First-principles data

CoH(PF$_{3}$)$_{4}$···CH$_{3}$ pre-reaction complex for gas-phase abstraction leading to Co(PF$_{3}$)$_{4}$ + CH$_{4}$, doublet spin state by ωB97X-D3(BJ) => scissile Co–H bond distance 1.48 Å, Mayer bond order for the cobalt–hydrogen bond that undergoes cleavage in the reaction 0.65, distance between the C and H atoms that become bonded in the reaction 4.59 Å, Mayer bond order of the C–H bond formed in the reaction 0.00